Simulation summary

crystal, symmetry, system, theory, remark, effective mass of electrons [m₀], experiment
YSc2In2N5, R3m, "+1.5% uniaxial deformation along [11-20], cell otherwise fixed", DFT-PBE, doubtful, 0.56, -
3R-MoS2, R3m, -, GFN1-xTB (tight binding), doubtful: it relaxed to a cell whose proportions differ from the given one's by over 8%, 0.80, "MoS2 (P63/mmc): electron mass 0.85 m_e (approximate, electron-doped surface layer, density of order 1e13 cm-2, ARPES)"